| formula | space group | system | method | remark | classical hole-capture energy barrier from the crossing of the configuration-coordinate curves, initial charge +1 [eV] |
|---|---|---|---|---|---|
| hafnium dioxide (HfO2) | Pca21 | O(i), N↑ − N↓ equivalent to 0 μB at q = +2 and 1 μB at q = +1, higher-lying local minimum at q = +2 | DFT (r2SCAN) | one charge is never the lowest (negative U); one vibration describes it poorly; one charge would lose its carrier to a band; from an extrapolated curve; such barriers missed their lab check, and real ones can be far lower | 0.69 |